DFT results

With rev-vdW-DF2, we obtain for the band of the antisymmetric Si-O stretch of O bonded to two Si (one mode per cell) at the reacting site after the step O-H* + SiMe3(OEt) → O-SiMe2(OEt)* + CH4 on amorphous SiO₂ surface model (OH coverage = 4.1 nm⁻²) (computational cell 1.5 nm² in area) (remark: such values missed their lab check in r2SCAN+rVV10; one small patch, and a learned potential made the glass; the product may have lower forms) a harmonic wavenumber of 1090 cm-1. With r2SCAN+rVV10, we obtain for the band of the symmetric C-H stretch of CH2 bonded to C and N (the lower in wavenumber of 2 such; one mode per cell) at the reacting site after the step Hf(NEtMe)4 → Hf(NEtMe)3* + NEtMe* on p(2×2) buckled-dimer reconstruction of clean Ge(100) (computational cell 1.3 nm² in area) (remark: the product may have lower forms) a harmonic wavenumber of 2928 cm-1, an anharmonic wavenumber (Morse estimate) of 2791 cm-1 and a harmonic wavenumber with D in place of H of 2130 cm-1. With rev-vdW-DF2, we obtain for the band of the Si-N stretch of NH bonded to Hf and Si (one mode per cell) at the reacting site after the step N-H* + Hf(NEtMe)4 → N-Hf(NEtMe)3* + HNEtMe on Si(100)-2×1 saturated with one NH₂ and one H per dimer (NH₂ groups aligned on one side of the row) (computational cell 1.2 nm² in area) (remark: the product may have lower forms) a harmonic wavenumber of 827 cm-1. Calculations on an As antisite on the Ga site neighboring B replacing Ga in gallium(III) arsenide (GaAs) (charge +2, Cs symmetry, local vibrational mode: the 2nd highest of 3) with PBEsol at r2SCAN's lattice yield a harmonic wavenumber (64-site cell, one k-point) of 516 cm-1. Calculations on La replacing Zr neighboring H at an interstitial site in zircon-type ZrSiO₄ (charge 0, C1 symmetry, local vibrational mode: the 2nd highest of 4, a bend or wag of H across its bond to O) with r²SCAN yield a harmonic wavenumber of 1241 cm-1, a harmonic wavenumber (96-site cell, one k-point) of 1266 cm-1 and a harmonic wavenumber (¹⁸O in place of ¹⁶O at an O 0.99 Å from the defect's H) of 1237 cm-1. With GGA-PBEsol, we obtain for the band of the O-H stretch of OH bonded to two Hf (the higher in wavenumber of 2 such; one mode per cell) at the reacting site after the step O-H* + O-MoO2Cl* → (O)2MoO2* + HCl (earlier: MoO2Cl2 binds at O-H and loses Cl as HCl) on OH-terminated monoclinic HfO₂(001) (7.6 bridging OH nm⁻²) (computational cell 1.1 nm² in area) (remark: such values missed their lab check in r2SCAN+rVV10; the product may have lower forms) a harmonic wavenumber of 3737 cm-1. With rev-vdW-DF2, we obtain for the band of the Mo-O stretch of O bonded to Mo and W (one mode per cell) at the reacting site after the step MoOCl4 → MoOCl3* + Cl* on bare tungsten (110) substrate (computational cell 1.1 nm² in area) (remark: such values missed their lab check in r2SCAN+rVV10; the product may have lower forms) a harmonic wavenumber of 451 cm-1. Calculations on a loss peak (mostly the umbrella of CH3 bonded to Ru and Si) in the infrared difference spectrum (after less before, reacting groups only, field normal to the surface, 20 cm-1 line width) of the step SiMe3* → SiMe2* + Me* (earlier: SiMe3(NMe2) dissociates at its bond to NMe2) on bare Ru(0001) (1.0 nm² cell) with r2SCAN+rVV10 (remark: such values missed their lab check in r2SCAN+rVV10; the product may have lower forms) yield a harmonic wavenumber of 1302 cm-1. With RPBE at r2SCAN's lattice, we obtain for Hf replacing Zr neighboring N replacing O in m-zirconium oxide (charge +4, at a 3-fold site of O, C1 symmetry, local vibrational mode: the highest of 2) (remark: its lab check passed, but had no case like this) a harmonic wavenumber of 1086 cm-1. Calculations on the band of the antisymmetric N-H stretch of hydrogen-bonded NH2 bonded to Hf and Si (mixed with the N-H stretch of weakly hydrogen-bonded NH2 bonded to Hf and Si; one mode per cell) at the reacting site after the step N-H* + HfI4 → N-HfI3* + HI on β-Si₃N₄(0001) surface terminated with 6.0 NH₂ and 6.0 NH per nm² (computational cell 1.5 nm² in area) with GGA-PBEsol (remark: such values missed their lab check in r2SCAN+rVV10; the product may have lower forms) yield a harmonic wavenumber of 3362 cm-1. Calculations on the band of the bend of OH bonded to Ga and In (mixed with the antisymmetric W-F stretch of F bonded to W; the 4th highest in wavenumber of 4 such; one mode per cell) at the reacting site before the step O-H* + O-WF5* → (O)2WF4* + HF (earlier: WF6 binds at O-H and loses F as HF) on amorphous InGaZnO₄ surface model (OH coverage = 6.9 nm⁻²) (computational cell 1.2 nm² in area) with r2SCAN+rVV10 (remark: such values missed their lab check in r2SCAN+rVV10; one small patch, and a learned potential made the glass) yield a harmonic wavenumber of 482 cm-1. Calculations on the band of the symmetric Si-C stretch of CH3 bonded to Si (mixed with the Al-O stretch of O bonded to three Al and Si; one mode per cell) at the reacting site after the step SiMe3Cl → SiMe3* + Cl* on α-Al₂O₃(0001) surface without adsorbates (computational cell 1.4 nm² in area) with GGA-PBEsol (remark: such values missed their lab check in r2SCAN+rVV10; other bonds also changed, which the equation doesn't show; the product may have lower forms; less sure, as it couples to atoms that were held) yield a harmonic wavenumber of 617 cm-1.